Within PBEsol ΔSCF on r2SCAN+rVV10 geometries, a surface Hf atom (bonded to 6 O, and to N of the adsorbate; 1.1 Å below the adsorbate-free surface's top heavy atom) beside intact adsorbed HNMe2 on hydroxylated (001) face of monoclinic-phase HfO₂ bearing 7.6 bridging OH groups per square nanometer (at a coverage of 0.95/nm²) (remark: its lab check passed, but had no case like this; its calibration, in a metal, may not carry over; less sure for a transition metal in a compound) is found to have a Hf 4f7/2 core ionization energy (relative to the vacuum level of the surface with no adsorbate, calibrated using one experimental peak) of 20.98 eV.